compound	symmetry	system	theory	result
Mn2Ge	I4/mmm	-	AM05	near-Fermi-level density of states (DOS, window half-width ≈ 0.4 eV) 1.007 states/eV per atom; electron spin polarization in an energy window around EF 21.37 %; largest local magnetic moment (spin contribution) 2.308 Bohr magnetons
beta-Mn-type Mo3Co2N	-	neutral Mo vacancy, supercell size: 24 atoms	r2SCAN	near-Fermi-level density of states (DOS, window half-width ≈ 0.4 eV) 0.802 states/eV per atom; electron spin polarization in an energy window around EF -32.89 %; cell spin magnetic moment 13.09 Bohr magnetons; largest local magnetic moment (spin contribution) 1.792 Bohr magnetons
tin germanide SnGe9	I-4m2, no. 119	Sn-site Al, 1-in-5 replacement	LDA	near-Fermi-level density of states (DOS, window half-width ≈ 0.4 eV) 0.103 states/eV per atom
Be6NiZn intermetallic	R-3m, no. 166	Be-site Al (next to 10 Be, 1 Ni and 3 Zn), 1-in-24 replacement	HSE06	near-Fermi-level density of states (DOS, window half-width ≈ 0.4 eV) 0.151 states/eV per atom
lanthanum iridium cobalt phosphide LaIrCoP2	I-4m2, no. 119	P-site As, dopant: As, 25%	HSE03+SOC	near-Fermi-level density of states (DOS, window half-width ≈ 0.4 eV) 0.372 states/eV per atom
sodium palladium germanide NaPd3Ge2	Imma, no. 74	Pd-site Au (site 2 of 2), 1-in-18 replacement	LDA	near-Fermi-level density of states (DOS, window half-width ≈ 0.4 eV) 0.252 states/eV per atom
Ge2Si2C	Imm2, no. 44	Si-site Al (site 1 of 4), 1-in-20 replacement	optPBE-vdW	near-Fermi-level density of states (DOS, window half-width ≈ 0.4 eV) 0.116 states/eV per atom
tantalum aluminum carbide Ta4AlC3	P6_3/mmc, no. 194	Ta-site Au (6-fold site), dopant: Au, 12.5%	r²SCAN+SOC	near-Fermi-level density of states (DOS, window half-width ≈ 0.4 eV) 0.303 states/eV per atom
tantalum cobalt silicide TaCoSi	Pnma, no. 62	neutral Ta vacancy, supercell size: 24 atoms	MS0	near-Fermi-level density of states (DOS, window half-width ≈ 0.4 eV) 0.557 states/eV per atom
Y2Co17	R-3m	neutral Co vacancy (10-fold site), 38-atom cell	PBEsol	near-Fermi-level density of states (DOS, window half-width ≈ 0.4 eV) 1.134 states/eV per atom; electron spin polarization in an energy window around EF -62.93 %; cell spin magnetic moment 48.75 Bohr magnetons; largest local magnetic moment (spin contribution) 1.705 Bohr magnetons
Mg3Ir2CuIn3 intermetallic	P-62m, no. 189	Mg-site Li, 1-in-9 replacement	LDA	near-Fermi-level density of states (DOS, window half-width ≈ 0.4 eV) 0.396 states/eV per atom
HfTi3Mn2 intermetallic	P4/mmm, no. 123	-	HISS	near-Fermi-level density of states (DOS, window half-width ≈ 0.4 eV) 0.574 states/eV per atom
Pd8AuSn6 intermetallic	R-3, no. 148	neutral Pd vacancy (8-fold site), supercell size: 30 atoms	LDA	near-Fermi-level density of states (DOS, window half-width ≈ 0.4 eV) 0.408 states/eV per atom
titanium tantalum vanadium carbide TiTa2VC3	R3m, no. 160	neutral Ta self-interstitial, supercell size: 28 atoms	HISS	near-Fermi-level density of states (DOS, window half-width ≈ 0.4 eV) 0.319 states/eV per atom
Y2ScGa2	P4/mbm	-	LDA	near-Fermi-level density of states (DOS, window half-width ≈ 0.4 eV) 1.086 states/eV per atom
Au5Ag4In2 intermetallic	Pbam, no. 55	-	r²SCAN+D3(BJ)	near-Fermi-level density of states (DOS, window half-width ≈ 0.4 eV) 0.272 states/eV per atom
Zr12In3Ga intermetallic	P4/mmm, no. 123	-	mBEEF	near-Fermi-level density of states (DOS, window half-width ≈ 0.4 eV) 0.899 states/eV per atom
magnesium lanthanum copper silicide MgLaCu2Si2	C2/m, no. 12	neutral La vacancy, supercell size: 24 atoms	HISS	near-Fermi-level density of states (DOS, window half-width ≈ 0.4 eV) 0.286 states/eV per atom
Ca4Zr3TaN8	R-3m	-	HSE06	near-Fermi-level density of states (DOS, window half-width ≈ 0.4 eV) 0.115 states/eV per atom
barium rhodium boride Ba3Rh7B2	C2/m, no. 12	neutral Ba vacancy (20-fold site), supercell size: 36 atoms	PBEsol	near-Fermi-level density of states (DOS, window half-width ≈ 0.4 eV) 0.969 states/eV per atom
TiMoS2Se2	P3m1, no. 156	S-site Cl (next to 3 Ti), 1-in-8 replacement	rVV10	near-Fermi-level density of states (DOS, window half-width ≈ 0.4 eV) 0.358 states/eV per atom
tungsten titanium tin sulfide WTi2SnS8	C2/m, no. 12	neutral W self-interstitial, supercell size: 36 atoms	GFN1-xTB (tight binding)	near-Fermi-level density of states (DOS, window half-width ≈ 0.4 eV) 0.713 states/eV per atom
Hf12ZrAl3	P4/mmm	neutral Al-on-Hf antisite (site 4 of 5), 32-atom cell	MGGAC	near-Fermi-level density of states (DOS, window half-width ≈ 0.4 eV) 0.900 states/eV per atom
Li5Tl2	R-3m	-	PBEsol	near-Fermi-level density of states (DOS, window half-width ≈ 0.4 eV) 0.348 states/eV per atom